Simulation summary

HSE12s gives the Ti2ZnAl3(100) surface [Cmmm] (3.8 Å thick layer) a mean density of states in a window of roughly ±0.2 eV centred on E_F of 0.714 states/eV per atom.
rVV10 predicts that the InAl4As3Sb2(010) surface [Cm] (4.2 Å thick layer) has an IP of 5.36 eV.
PET-OMat-S+D3(BJ) (machine-learned potential) predicts that a neutral sulfur antisite on the chlorine site in AlSCl [P2_1/m] (48-atom supercell, referenced to the pure elements) has a formation energy E_f of 2.95 eV.
r2SCAN predicts that the ScPd5Zn4(110) surface [P4/mmm] (6.7 Å thick layer) has an electron work function of 4.48 eV.